Computed values

Within DFT-r2SCAN, an O atom (bonded to 3 In; 3.49 Å from the defect) at an O vacancy (charge +2; the missing O was bonded to 4 In; nearest metals In at 2.2 Å, In at 2.4 Å, In at 2.7 Å, In at 2.8 Å and In at 3.5 Å) in amorphous In-Ga-Zn oxide (In:Ga:Zn = 10:1:1) (remark: not checked against measurements; a learned potential made the glass; without the cell's charged background, about 0.2 eV higher per unit of positive charge; with the core hole its sign may differ) is found to have an O 1s binding energy shift in the initial-state approximation, relative to the O mean in the pristine film of -0.04 eV and an initial-state ΔBE(O 1s) vs. the same atom without the defect of -0.10 eV.

Within DFT-r2SCAN, an O atom (bonded to 2 Ga and 1 Zn; 3.27 Å from the defect) at interstitial H (charge -1; as a hydroxyl; nearest metals Ga at 2.5 Å, Zn at 2.5 Å, Zn at 2.6 Å, Ga at 2.7 Å and In at 2.9 Å) in amorphous In-Ga-Zn-O (In:Ga:Zn = 1:3:2) (remark: not checked against measurements; a learned potential made the glass; metals trap two of the electrons, and in HSE06 such forms are almost never as stable as charge +1; includes a lasting rearrangement of the glass; without the cell's charged background, about 0.2 eV higher per unit of positive charge; with the core hole its sign may differ) is found to have an O 1s binding energy shift in the initial-state approximation, relative to the O mean in the pristine film of -0.39 eV and an initial-state ΔBE(O 1s) vs. the same atom without the defect of -0.51 eV.

An O atom (bonded to 2 In and 2 Zn; 3.52 Å from the defect) at interstitial H (charge -1; as H on metal; nearest metals Zn at 1.7 Å, In at 1.9 Å, Zn at 2.9 Å, Zn at 3.3 Å and Zn at 3.4 Å) in amorphous InZnO_x (In/Zn = 1/1) was studied in DFT-r2SCAN (remark: not checked against measurements; a learned potential made the glass; usually not the lowest form at this charge; includes a lasting rearrangement of the glass; without the cell's charged background, about 0.2 eV higher per unit of positive charge; with the core hole its sign may differ), where its O 1s binding energy shift in the initial-state approximation, relative to the O mean in the pristine film equals 0.14 eV and its initial-state ΔBE(O 1s) vs. the same atom without the defect equals 0.10 eV.

Within DFT-r2SCAN, an O atom (bonded to 3 Ga and 1 Zn; 3.95 Å from the defect) at an O vacancy with one H 3.1 Å away (charge -1; as H on metal; the missing O was bonded to 3 Ga; the metals nearest to the vacant site are Ga at 1.6 Å, Ga at 2.3 Å, Ga at 2.6 Å, Ga at 3.0 Å and Zn at 3.2 Å) in amorphous In-Ga-Zn-O (In:Ga:Zn = 1:4:1) (remark: not checked against measurements; a learned potential made the glass; it may ionize in a larger cell; metals trap two of the electrons, and in HSE06 such forms are almost never as stable as charge +1; includes a lasting rearrangement of the glass; without the cell's charged background, about 0.2 eV higher per unit of positive charge; with the core hole its sign may differ) is found to have an O 1s binding energy shift in the initial-state approximation, relative to the O mean in the pristine film of 0.07 eV and an initial-state ΔBE(O 1s) vs. the same atom without the defect of 0.21 eV.

Within DFT-r2SCAN, an O atom (bonded to 3 In and 1 Ga; 3.14 Å from the defect) at an O vacancy (charge +2; the missing O was bonded to 2 In and 2 Ga; nearest metals Ga at 2.0 Å, Ga at 2.1 Å, In at 2.6 Å, In at 2.7 Å and In at 3.6 Å) in amorphous InGaO_x (In/Ga = 3/1) (remark: not checked against measurements; a learned potential made the glass; without the cell's charged background, about 0.2 eV higher per unit of positive charge; with the core hole its sign may differ) is found to have an O 1s binding energy shift in the initial-state approximation, relative to the O mean in the pristine film of -0.10 eV and an initial-state ΔBE(O 1s) vs. the same atom without the defect of -0.03 eV.

Within DFT-r2SCAN, an O atom (bonded to 2 In and 2 Zn; 2.72 Å from the defect) at interstitial H (charge +1; as a hydroxyl; nearest metals Zn at 2.5 Å, In at 2.6 Å, Zn at 2.6 Å, Zn at 2.6 Å and In at 3.0 Å) in amorphous InZnO_x (In/Zn = 1/2) (remark: not checked against measurements; a learned potential made the glass; includes a lasting rearrangement of the glass; without the cell's charged background, about 0.2 eV higher per unit of positive charge; with the core hole its sign may differ) is found to have an O 1s binding energy shift in the initial-state approximation, relative to the O mean in the pristine film of -0.10 eV and an initial-state ΔBE(O 1s) vs. the same atom without the defect of -0.21 eV.

Within DFT-r2SCAN, an O atom (bonded to 2 In and 2 Zn; 2.45 Å from the defect) at interstitial H (charge +1; as a hydroxyl; nearest metals Zn at 2.5 Å, Zn at 2.5 Å, Zn at 2.5 Å, Zn at 2.6 Å and Zn at 2.8 Å) in amorphous In-Ga-Zn oxide (In:Ga:Zn = 5:1:6) (remark: not checked against measurements; a learned potential made the glass; includes a lasting rearrangement of the glass; without the cell's charged background, about 0.2 eV higher per unit of positive charge; with the core hole its sign may differ) is found to have an O 1s binding energy shift in the initial-state approximation, relative to the O mean in the pristine film of -0.06 eV and an initial-state ΔBE(O 1s) vs. the same atom without the defect of 0.02 eV.

Within DFT-r2SCAN, an O atom (bonded to 3 In and 1 Ga; 2.81 Å from the defect) at an O vacancy holding one H (charge +1; as H on metal; the missing O was bonded to 2 In and 1 Ga; nearest metals Ga at 1.9 Å, In at 2.3 Å, In at 2.6 Å, In at 3.2 Å and In at 3.4 Å) in amorphous InGaO_x (In/Ga = 2/1) (remark: not checked against measurements; a learned potential made the glass; without the cell's charged background, about 0.2 eV higher per unit of positive charge; with the core hole its sign may differ) is found to have an O 1s binding energy shift in the initial-state approximation, relative to the O mean in the pristine film of 0.36 eV and an initial-state ΔBE(O 1s) vs. the same atom without the defect of 0.06 eV.

Within DFT-r2SCAN, an O atom (bonded to 1 In, 1 Ga and 2 Zn; 2.83 Å from the defect) at interstitial H (charge +1; as a hydroxyl; nearest metals Ga at 2.4 Å, Zn at 2.5 Å, Ga at 2.8 Å, Zn at 2.9 Å and Ga at 3.1 Å) in amorphous In-Ga-Zn-O (In:Ga:Zn = 3:2:1) (remark: not checked against measurements; a learned potential made the glass; without the cell's charged background, about 0.2 eV higher per unit of positive charge; with the core hole its sign may differ) is found to have an O 1s binding energy shift in the initial-state approximation, relative to the O mean in the pristine film of 0.20 eV and an initial-state ΔBE(O 1s) vs. the same atom without the defect of -0.03 eV.

Within DFT-r2SCAN, an O atom (bonded to 3 Zn; 3.79 Å from the defect) at interstitial H (charge +1; as a hydroxyl; nearest metals Zn at 2.2 Å, Zn at 2.4 Å, Ga at 2.4 Å, In at 2.7 Å and Zn at 2.8 Å) in amorphous In-Ga-Zn oxide (In:Ga:Zn = 1:3:6) (remark: not checked against measurements; a learned potential made the glass; without the cell's charged background, about 0.2 eV higher per unit of positive charge; with the core hole its sign may differ) is found to have an O 1s binding energy shift in the initial-state approximation, relative to the O mean in the pristine film of -0.52 eV and an initial-state ΔBE(O 1s) vs. the same atom without the defect of 0.32 eV.

Within DFT-r2SCAN, an O atom (bonded to 3 In and 1 Zn; to 4 In without the defect; 3.98 Å from the defect) at interstitial H (charge +1; as a hydroxyl; nearest metals Zn at 2.3 Å, Zn at 2.5 Å, Zn at 2.8 Å, Ga at 3.1 Å and Zn at 3.1 Å) in amorphous In-Ga-Zn-O (In:Ga:Zn = 3:1:2) (remark: not checked against measurements; a learned potential made the glass; without the cell's charged background, about 0.2 eV higher per unit of positive charge; with the core hole its sign may differ) is found to have an O 1s binding energy shift in the initial-state approximation, relative to the O mean in the pristine film of -0.02 eV and an initial-state ΔBE(O 1s) vs. the same atom without the defect of 0.07 eV.

Within DFT-r2SCAN, an O atom (bonded to 1 In and 2 Ga; 3.45 Å from the defect) at interstitial H (charge +1; as a hydroxyl; nearest metals In at 2.6 Å, In at 2.6 Å, In at 2.6 Å, Zn at 2.7 Å and Zn at 3.0 Å) in amorphous InGaZnO₄ generated with a cooling rate of 3 K/ps (remark: not checked against measurements; a learned potential made the glass; without the cell's charged background, about 0.2 eV higher per unit of positive charge; with the core hole its sign may differ) is found to have an O 1s binding energy shift in the initial-state approximation, relative to the O mean in the pristine film of 0.36 eV and an initial-state ΔBE(O 1s) vs. the same atom without the defect of 0.30 eV.

An O atom (bonded to 2 Ga and 1 Zn; 3.45 Å from the defect) at an O vacancy holding one H (charge -1; as H on metal; the missing O was bonded to 3 Ga; nearest metals Ga at 1.6 Å, Ga at 1.7 Å, Ga at 2.2 Å, Ga at 3.2 Å and Ga at 3.3 Å) in amorphous GaZnO_x (Ga/Zn = 5/1) was studied in DFT-r2SCAN (remark: not checked against measurements; a learned potential made the glass; metals trap two of the electrons; without the cell's charged background, about 0.2 eV higher per unit of positive charge; with the core hole its sign may differ), where its O 1s binding energy shift in the initial-state approximation, relative to the O mean in the pristine film equals -0.31 eV and its initial-state ΔBE(O 1s) vs. the same atom without the defect equals 0.01 eV.

An O atom (bonded to 1 In, 1 Ga and 2 Zn; 3.73 Å from the defect) at an O vacancy with one H 3.5 Å away (charge -1; as H on metal; the missing O was bonded to 1 In, 1 Ga and 1 Zn; the metals nearest to the vacant site are Zn at 1.7 Å, In at 1.9 Å, In at 2.4 Å, Zn at 3.3 Å and In at 3.4 Å) in amorphous In-Ga-Zn oxide (In:Ga:Zn = 2:1:2) was studied in DFT-r2SCAN (remark: not checked against measurements; a learned potential made the glass; it may ionize in a larger cell; metals trap two of the electrons, and in HSE06 such forms are almost never as stable as charge +1; without the cell's charged background, about 0.2 eV higher per unit of positive charge; with the core hole its sign may differ), where its O 1s binding energy shift in the initial-state approximation, relative to the O mean in the pristine film equals 0.07 eV and its initial-state ΔBE(O 1s) vs. the same atom without the defect equals -0.38 eV.

An O atom (bonded to 2 In and 1 Zn; to 3 In and 1 Zn without the defect; 3.22 Å from the defect) at an O vacancy (charge 0; the missing O was bonded to 2 In and 2 Zn; nearest metals In at 1.5 Å, In at 2.0 Å, Zn at 2.5 Å, Zn at 2.9 Å and Zn at 3.0 Å) in amorphous InZnO_x (In/Zn = 1/3) was studied in DFT-r2SCAN (remark: not checked against measurements; a learned potential made the glass; includes a lasting rearrangement of the glass; with the core hole its sign may differ), where its O 1s binding energy shift in the initial-state approximation, relative to the O mean in the pristine film equals -0.61 eV and its initial-state ΔBE(O 1s) vs. the same atom without the defect equals -0.15 eV.

An O atom (bonded to 2 Ga; 2.85 Å from the defect) at an O vacancy holding one H (charge +1; as H on metal; the missing O was bonded to 1 In and 2 Ga; nearest metals Ga at 1.7 Å, Ga at 1.8 Å, In at 2.6 Å, Ga at 3.3 Å and In at 3.7 Å) in amorphous InGaO_x (In/Ga = 1/5) was studied in DFT-r2SCAN (remark: not checked against measurements; a learned potential made the glass; without the cell's charged background, about 0.2 eV higher per unit of positive charge; with the core hole its sign may differ), where its O 1s binding energy shift in the initial-state approximation, relative to the O mean in the pristine film equals -0.34 eV and its initial-state ΔBE(O 1s) vs. the same atom without the defect equals 0.02 eV.

An O atom (bonded to 2 In and 2 Zn; 3.88 Å from the defect) at interstitial H (charge -1; as a hydroxyl; nearest metals Ga at 2.3 Å, In at 2.7 Å, Zn at 2.7 Å, In at 2.9 Å and In at 3.0 Å) in amorphous In-Ga-Zn-O (In:Ga:Zn = 2:1:3) was studied in DFT-r2SCAN (remark: not checked against measurements; a learned potential made the glass; the structure isn't a minimum in HSE06; it may ionize in a larger cell; metals trap two of the electrons, and in HSE06 such forms are almost never as stable as charge +1; without the cell's charged background, about 0.2 eV higher per unit of positive charge; with the core hole its sign may differ), where its O 1s binding energy shift in the initial-state approximation, relative to the O mean in the pristine film equals -0.32 eV and its initial-state ΔBE(O 1s) vs. the same atom without the defect equals -0.66 eV.

An O atom (bonded to 3 Ga; 2.54 Å from the defect) at an O vacancy holding two H (charge 0; as two H on metals; the missing O was bonded to 2 Ga and 2 Zn; nearest metals Zn at 1.7 Å, Ga at 2.0 Å, Ga at 2.2 Å, Zn at 2.4 Å and Zn at 3.5 Å) in amorphous Ga-Zn oxide (Ga:Zn = 2:1) was studied in DFT-r2SCAN (remark: not checked against measurements; a learned potential made the glass; with the core hole its sign may differ), where its O 1s binding energy shift in the initial-state approximation, relative to the O mean in the pristine film equals 0.46 eV and its initial-state ΔBE(O 1s) vs. the same atom without the defect equals 0.00 eV.

Within DFT-r2SCAN, an O atom (bonded to 2 In and 1 Ga; 2.86 Å from the defect) at an O vacancy (charge +2; the missing O was bonded to 3 In; nearest metals In at 2.3 Å, In at 2.4 Å, In at 2.8 Å, In at 3.6 Å and In at 3.6 Å) in amorphous In-Ga-Zn-O (In:Ga:Zn = 4:1:1) (remark: not checked against measurements; a learned potential made the glass; includes a lasting rearrangement of the glass; without the cell's charged background, about 0.2 eV higher per unit of positive charge; with the core hole its sign may differ) is found to have an O 1s binding energy shift in the initial-state approximation, relative to the O mean in the pristine film of 0.65 eV and an initial-state ΔBE(O 1s) vs. the same atom without the defect of 0.30 eV.

Within DFT-r2SCAN, an O atom (bonded to 2 In and 1 Zn; to 2 In and 2 Zn without the defect; 3.45 Å from the defect) at interstitial H (charge -1; as a hydroxyl; nearest metals Zn at 2.3 Å, In at 2.5 Å, In at 2.7 Å, In at 2.8 Å and In at 2.9 Å) in amorphous InZnO_x (In/Zn = 2/1) (remark: not checked against measurements; a learned potential made the glass; it may ionize in a larger cell; metals trap two of the electrons, and in HSE06 such forms are almost never as stable as charge +1; without the cell's charged background, about 0.2 eV higher per unit of positive charge; with the core hole its sign may differ) is found to have an O 1s binding energy shift in the initial-state approximation, relative to the O mean in the pristine film of -0.49 eV and an initial-state ΔBE(O 1s) vs. the same atom without the defect of -0.60 eV.

Within DFT-r2SCAN, an O atom (bonded to 2 In and 2 Ga; to 1 In and 2 Ga without the defect; 2.94 Å from the defect) at an O vacancy holding one H (charge +1; as H on metal; the missing O was bonded to 1 In, 2 Ga and 1 Zn; nearest metals Ga at 1.8 Å, Zn at 2.2 Å, In at 2.4 Å, Ga at 3.1 Å and Zn at 3.5 Å) in amorphous In-Ga-Zn-O (In:Ga:Zn = 2:3:1) (remark: not checked against measurements; a learned potential made the glass; includes a lasting rearrangement of the glass; without the cell's charged background, about 0.2 eV higher per unit of positive charge; with the core hole its sign may differ) is found to have an O 1s binding energy shift in the initial-state approximation, relative to the O mean in the pristine film of 0.55 eV and an initial-state ΔBE(O 1s) vs. the same atom without the defect of 0.28 eV.

Within DFT-r2SCAN, an O atom (neighbours Ga at 1.87 Å (which has 4 O), Ga at 1.88 Å (4 O), Zn at 2.06 Å (4 O), In at 2.35 Å (6 O); 3.94 Å from the defect) at an O vacancy holding one H (charge +1; as H on metal; the missing O was bonded to 1 In and 2 Ga; nearest metals Ga at 1.7 Å, Ga at 2.2 Å, In at 2.3 Å, In at 3.0 Å and Zn at 3.4 Å) in amorphous In-Ga-Zn-O (In:Ga:Zn = 2:1:1) (remark: not checked against measurements; a learned potential made the glass; without the cell's charged background, about 0.2 eV higher per unit of positive charge; with the core hole its sign may differ) is found to have an O 1s binding energy shift in the initial-state approximation, relative to the O mean in the pristine film of 0.43 eV and an initial-state ΔBE(O 1s) vs. the same atom without the defect of 0.38 eV.

Within DFT-r2SCAN, an O atom (bonded to 4 Zn; 3.78 Å from the defect) at an O vacancy (charge +2; the missing O was bonded to 3 In and 1 Zn; nearest metals In at 2.3 Å, In at 2.4 Å, In at 2.7 Å, Zn at 2.8 Å and Zn at 3.2 Å) in amorphous InZnO_x (In/Zn = 1/5) (remark: not checked against measurements; a learned potential made the glass; without the cell's charged background, about 0.2 eV higher per unit of positive charge; with the core hole its sign may differ) is found to have an O 1s binding energy shift in the initial-state approximation, relative to the O mean in the pristine film of 0.34 eV and an initial-state ΔBE(O 1s) vs. the same atom without the defect of -0.02 eV.

Within DFT-r2SCAN, an O atom (bonded to 2 In and 2 Zn; 3.02 Å from the defect) at an O vacancy with one H 3.7 Å away (charge -1; as H on metal; the missing O was bonded to 2 Ga and 1 Zn; the metals nearest to the vacant site are Zn at 1.4 Å, In at 1.9 Å, Zn at 2.3 Å, Ga at 3.0 Å and Zn at 3.3 Å) in amorphous In-Ga-Zn-O (In:Ga:Zn = 1:1:2) (remark: not checked against measurements; a learned potential made the glass; metals trap two of the electrons, and in HSE06 such forms are almost never as stable as charge +1; without the cell's charged background, about 0.2 eV higher per unit of positive charge; with the core hole its sign may differ) is found to have an O 1s binding energy shift in the initial-state approximation, relative to the O mean in the pristine film of -0.37 eV and an initial-state ΔBE(O 1s) vs. the same atom without the defect of -0.07 eV.

An O atom (bonded to 4 In; 3.95 Å from the defect) at interstitial H (charge -1; as a hydroxyl; nearest metals Ga at 2.5 Å, In at 2.6 Å, In at 2.6 Å, Ga at 2.6 Å and In at 3.1 Å) in amorphous In-Ga-Zn-O (In:Ga:Zn = 3:1:1) was studied in DFT-r2SCAN (remark: not checked against measurements; a learned potential made the glass; metals trap two of the electrons, and in HSE06 such forms are almost never as stable as charge +1; without the cell's charged background, about 0.2 eV higher per unit of positive charge; with the core hole its sign may differ), where its O 1s binding energy shift in the initial-state approximation, relative to the O mean in the pristine film equals 0.38 eV and its initial-state ΔBE(O 1s) vs. the same atom without the defect equals 0.38 eV.

An O atom (bonded to 3 In and 1 Zn; 3.22 Å from the defect) at an O vacancy (charge 0; the missing O was bonded to 3 In; nearest metals In at 1.6 Å, In at 1.7 Å, In at 2.0 Å and In at 3.8 Å) in amorphous InZnO_x (In/Zn = 5/1) was studied in DFT-r2SCAN (remark: not checked against measurements; a learned potential made the glass; with the core hole its sign may differ), where its O 1s binding energy shift in the initial-state approximation, relative to the O mean in the pristine film equals 0.20 eV and its initial-state ΔBE(O 1s) vs. the same atom without the defect equals -0.09 eV.

An O atom (bonded to 2 In and 2 Ga; 2.82 Å from the defect) at interstitial H (charge +1; as a hydroxyl; nearest metals Ga at 2.4 Å, In at 2.6 Å, Ga at 3.1 Å, Ga at 3.2 Å and In at 3.2 Å) in amorphous InGaO_x (In/Ga = 1/2) was studied in DFT-r2SCAN (remark: not checked against measurements; a learned potential made the glass; includes a lasting rearrangement of the glass; without the cell's charged background, about 0.2 eV higher per unit of positive charge; with the core hole its sign may differ), where its O 1s binding energy shift in the initial-state approximation, relative to the O mean in the pristine film equals -0.22 eV and its initial-state ΔBE(O 1s) vs. the same atom without the defect equals 0.13 eV.

Within DFT-r2SCAN, an O atom (bonded to 4 Zn; to 5 Zn without the defect; 3.74 Å from the defect) at interstitial H (charge -1; as a hydroxyl; nearest metals Zn at 2.3 Å, Zn at 2.4 Å, Zn at 2.6 Å, Ga at 2.6 Å and Zn at 2.6 Å) in amorphous GaZnO_x (Ga/Zn = 1/5) (remark: not checked against measurements; a learned potential made the glass; metals trap two of the electrons, and in HSE06 such forms are almost never as stable as charge +1; includes a lasting rearrangement of the glass; without the cell's charged background, about 0.2 eV higher per unit of positive charge; with the core hole its sign may differ) is found to have an O 1s binding energy shift in the initial-state approximation, relative to the O mean in the pristine film of -0.07 eV and an initial-state ΔBE(O 1s) vs. the same atom without the defect of -0.65 eV.

An O atom (bonded to 1 In, 1 Ga and 2 Zn; 2.98 Å from the defect) at an O vacancy holding one H (charge +1; as H on metal; the missing O was bonded to 1 In, 1 Ga and 1 Zn; nearest metals Zn at 2.0 Å, Ga at 2.0 Å, In at 2.9 Å, Ga at 3.1 Å and Ga at 3.2 Å) in amorphous In-Ga-Zn-O (In:Ga:Zn = 1:2:1) was studied in DFT-r2SCAN (remark: not checked against measurements; a learned potential made the glass; without the cell's charged background, about 0.2 eV higher per unit of positive charge; with the core hole its sign may differ), where its O 1s binding energy shift in the initial-state approximation, relative to the O mean in the pristine film equals 0.24 eV and its initial-state ΔBE(O 1s) vs. the same atom without the defect equals 0.11 eV.